{"compound": "Sr2TiSnO6", "space_group": "Fm-3m", "method": "DFT-r2SCAN", "remark": "doubtful: it includes the strain energy of another functional's geometry", "mixing energy relative to SrTiO3 and SrSnO3 in the Pm-3m structure [meV per atom]": -1.125}